Task: estimate the r²SCAN result for tetragonal Sr4F9 (I4/mmm, No. 139).
Answer: electron DOS mass mde 6.5 m_e, 300 K effective density of conduction-band states NC 4.2e+20 cm^-3, mh* 3.7 m_e, m*_DOS,h 5.4 m_e, effective valence band density of states (300 K) 3.1e+20 cm^-3 and VB1–VB2 splitting in the spin channel of the VBM 0.03 eV

Task: estimate the r²SCAN+rVV10 result for monoclinic C10H16N2O4 (P2_1, No. 4).
Answer: elastic stiffness C11 19.3 GPa, elastic stiffness C12 9.2 GPa, elastic stiffness C13 8.7 GPa, elastic stiffness C22 16.9 GPa, elastic stiffness C23 12.0 GPa and elastic stiffness C33 13.7 GPa

Q: What does r²SCAN give for monoclinic Pd2Cu4Au3 (C2/m, No. 12)?
A: The average net Bader charge per Pd atom is -0.16 e, the average net Bader charge per Cu atom is 0.33 e and the average net Bader charge per Au atom is -0.33 e.

Task: estimate the HSE result for monoclinic K2SnS4 (C2/m, No. 12).
Answer: calculated smallest direct gap 2.85 eV, calculated band gap with SOC 2.75 eV and calculated smallest direct gap including spin–orbit coupling (SOC) 2.85 eV

Q: What does r²SCAN give for tetragonal Y2Co4InGe3 (P-4m2, No. 115)?
A: The principal EFG component Vzz at the Y site is 4.17 ×10²¹ V/m², the EFG asymmetry (Y) is 0.27, the principal EFG component Vzz at the In site is -13.4 ×10²¹ V/m², the EFG asymmetry (In) is 0.16, the magnitude of e²qQ/h at the In site is 250 MHz and the position of the highest-frequency peak in the indium NQR spectrum is 41.5 MHz.

Q: What does r²SCAN give for orthorhombic LaCoAl2 (Cmcm, No. 63)?
A: The N_5d(EF) of La in states/(eV·La atom) is 0.46, the N_4f(EF) of La in states/(eV·La atom) is 0.051, the N_3d(EF) of Co in states/(eV·Co atom) is 0.47 and the N_3p(EF) of Al in states/(eV·Al atom) is 0.25.

Q: What does r²SCAN+U+rVV10 shifted to the HSE06 gap give for monoclinic MnHClF2 (P2_1/m, No. 11)?
A: The index of refraction for 589 nm light polarized perpendicular to the bc-plane is 1.64, the refractive index n along [010] at λ = 589 nm is 1.66 and the nc(589 nm) is 1.68.

Q: What does r²SCAN+U give for triclinic Mg2FeMoO6 (P1, No. 1)?
A: The hydrostatic pressure coefficient of the energy gap is -20.9 meV/GPa, the calculated slope of Eg versus the natural logarithm of volume is 2.88 eV, the d ln μ/d ln V of the magnetic moment μ is 0.03 and the B is 137 GPa.

Q: What does r²SCAN+rVV10 give for monoclinic TlAuUTe3 (P2_1/m, No. 11)?
A: The absolute value of the spin moment μS at the U site (SOC included) is 2.05 Bohr magnetons and the net spin magnetic moment including spin–orbit interaction is 1.93 μB per formula unit.

Task: estimate the r²SCAN result for orthorhombic Y3NbN4 (Cmmm, No. 65).
Answer: small-sphere absorption in water over the 400–700 nm range 22 μm²/μm³ and small-sphere absorption in water over the 700–1350 nm range 17 μm²/μm³

Q: What does r²SCAN give for orthorhombic CaZr2N3 (Immm, No. 71)?
A: The shear modulus μ is 51.7 GPa, the modulus of elasticity in tension is 139 GPa, the Poisson's coefficient ν is 0.34, the volumetric mass density is 5.06 g/cm³, the B is 140 GPa and the universal anisotropy is 13.

Q: What does r²SCAN+rVV10 give for monoclinic Sr5YTe6 (C2/m, No. 12)?
A: The N_4d(EF) of Sr in states/(eV·Sr atom) is 0.32, the N_4d(EF) of Y in states/(eV·Y atom) is 1.00, the N_5s(EF) of Te in states/(eV·Te atom) is 0.001 and the N_5p(EF) of Te in states/(eV·Te atom) is 0.030.

Q: What does r²SCAN with spin–orbit coupling give for orthorhombic RbFe2Se3 (Cmcm, No. 63)?
A: The m_orb(Fe) for M ∥ [1 0.03 0] is 0.057 Bohr magnetons and the local orbital moment on Fe for spin quantisation along the c axis is 0.062 Bohr magnetons.

Q: What does r²SCAN give for tetragonal Pd2TaGa (P4/mmm, No. 123)?
A: The DOS at EF with SOC is 0.56 per eV per atom.

Task: estimate the r²SCAN result for tetragonal Ti2Ni2Sb (P4/mbm, No. 127).
Answer: bulk modulus 153 GPa

Task: estimate the r²SCAN result for Co2Sn13 (P-1).
Answer: calculated energy gap 0.00 eV

Q: What does r²SCAN+U give for orthorhombic RbBaCrO4 (Pnma, No. 62)?
A: The electron band mass is 5.00 m_e.

Q: What does r²SCAN give for TaMn2FeC (P4/mmm)?
A: The average spin moment per Mn atom including induced moments is 0.83 Bohr magnetons and the average spin moment per Fe atom including induced moments is 1.36 Bohr magnetons.

Task: estimate the r²SCAN with spin–orbit coupling result for scheelite-type HfSiO4.
Answer: energy separation of the spin-split valence bands 0.00 meV, k-linear spin-splitting coefficient of the valence band 0.00 eV Å, conduction-electron spin splitting 0.00 meV and spin-splitting parameter α of the conduction band 0.00 eV Å

Q: What does r²SCAN give for tetragonal Ti5NiSb2 (I4/mcm, No. 140)?
A: The DOS at EF with SOC is 0.91 per eV per atom.

Q: What does r²SCAN give for tetragonal Hf4CoZn3 (P4/mmm, No. 123)?
A: The elastic stiffness C11 is 173 GPa, the elastic stiffness C12 is 109 GPa, the elastic stiffness C13 is 111 GPa, the elastic stiffness C33 is 160 GPa, the elastic stiffness C44 is 82.3 GPa and the elastic stiffness C66 is 79.8 GPa.

Q: What does r²SCAN with spin–orbit coupling give for orthorhombic Hf8Co3Cu (C222, No. 21)?
A: The magnetocrystalline anisotropy K is 0.35 MJ/m³, the magnetocrystalline anisotropy (MCA) is 0.16 meV per magnetic atom and the spin magnetisation is 0.05 T.

Task: estimate the r²SCAN result for tetragonal Rb3TlF6 (I4/mmm, No. 139).
Answer: conduction-band effective mass parallel to the ab plane 0.64 m_e and effective electron mass in the c direction 0.74 m_e

Q: What does r²SCAN with spin–orbit coupling give for orthorhombic CsNaZrS3 (Cmcm, No. 63)?
A: The energy separation of the spin-split valence bands is 0.00 meV, the k-linear spin-splitting coefficient of the valence band is 0.00 eV Å, the conduction-electron spin splitting is 0.00 meV and the spin-splitting parameter α of the conduction band is 0.00 eV Å.

Q: What does r²SCAN give for tetragonal Sc2Zr2CBi2 (I4/mmm, No. 139)?
A: The DOS at EF with SOC is 0.66 per eV per atom.

Task: estimate the r²SCAN result for NpS2 (Fm-3m).
Answer: energy above hull (E_hull) 21 meV/atom, cohesive energy (E_coh) 5.29 eV/atom, volumetric mass density 7.31 g/cm³ and E_form (SOC) -1.847 eV/atom

Task: estimate the r²SCAN+rVV10 result for tetragonal BaPdAs (I4_1md, No. 109).
Answer: reflectance dip wavelength 410 nm and minimum reflectance of the dip 25 %

Q: What does r²SCAN+U give for tetragonal Sr2LaFe2O7 (I4/mmm, No. 139)?
A: The interband contribution to ε2 at 0.5 eV is 3.5, the interband contribution to ε2 at 0.75 eV is 3.0, the interband contribution to ε2 at 1 eV is 3.7, the interband contribution to ε2 at 1.25 eV is 4.0, the interband contribution to ε2 at 1.5 eV is 2.1 and the interband contribution to ε2 at 2 eV is 0.66.

Q: What does r²SCAN with spin–orbit coupling give for C8H5ClN2O2 (P21/c)?
A: The energy separation of the spin-split valence bands is 0.00 meV, the k-linear spin-splitting coefficient of the valence band is 0.00 eV Å, the conduction-electron spin splitting is 0.00 meV and the spin-splitting parameter α of the conduction band is 0.00 eV Å.

Task: estimate the r²SCAN result for cubic Hf4Mn7Ge6 (Im-3m, No. 229).
Answer: calculated band gap with SOC 0.00 eV

Q: What does r²SCAN give for monoclinic MgPd8Te2 (C2/m, No. 12)?
A: The color coordinate L* is 82, the CIELAB red-green coordinate a* is -2, the CIE 1976 b* coordinate is 3 and the C* is 3.

Task: estimate the r²SCAN result for TiRh6Al5 (Cmmm).
Answer: V/N 13.5 A^3/atom